When monoclinic CrAu8Zn2 [C2/m] is calculated with DFT-r2SCAN, the orbital-resolved DOS at E_F for Cr 3d (eV⁻¹ per Cr atom) is 0.62, the orbital-resolved DOS at E_F for Au 5d (eV⁻¹ per Au atom) is 0.076 and the orbital-resolved DOS at E_F for Zn 3d (eV⁻¹ per Zn atom) is 0.005.